With DFT (PBEsol), we obtain for a (11-20) slab of AgF2Ni (space group No. 166) (7.3 Å thick film) a net magnetic moment of 0.46 μB per atom.
With r2SCAN meta-GGA, we obtain for a (100) slab of CuEuGa3 (space group No. 107) (4.2 Å thick film) (remark: not the ground state) a net magnetic moment of 1.49 μB per atom.
With HSE06 hybrid DFT, we obtain for post-perovskite CaO3Rh a net magnetic moment of 0.20 μB per atom.
With r2SCAN meta-GGA, we obtain for GaPdPr (space group No. 62) a net magnetic moment of 0.76 μB per atom.
With DFT (PBEsol), we obtain for a (110) slab of Cu2F6La (space group No. 12) (11.1 Å thick film) a net magnetic moment of 0.11 μB per atom.
With DFT (PBEsol), we obtain for a (100) slab of Fe2NiW (space group No. 119) (7.2 Å thick film) a net magnetic moment of 0.68 μB per atom.
With r2SCAN meta-GGA, we obtain for the (100) surface of MgMnP (space group P4/nmm) (5.6 Å film) a net magnetic moment of 1.25 μB per atom.
With DFT (PBEsol), we obtain for a (010) thin film of Al5Fe6Mn (approx. thickness: 12 Å, orientation: {110} (parent cubic basis), substitution: Sn for outermost Al) a net magnetic moment of 0.54 μB per atom.